PBE+D3(BJ) run on InGa5Al2Se8 (P3m1), under biaxial strain of -1.5% in the (0001) plane finished: hole effective mass mh* harmonically averaged over directions = 0.333 m₀, total energy per atom referenced to zero strain = 4.014 meV/atom, mean biaxial stress (tension positive) = -1.697 GPa
PBE+D3(BJ) run on indium gallium zinc oxide (InGaZnO4) (R3m), -2% [11-20] uniaxial strain finished: hole effective mass mh* harmonically averaged over directions = 1.086 m₀